DFT results

compound; symmetry; method; remark; alloy formation enthalpy from the Immm parent compounds Sc6Ir5 and Sc6Ru5 [meV atom⁻¹]
Sc6Ru3Ir2; Immm; AM05; doubtful: it includes the strain energy of another functional's geometry; 2.226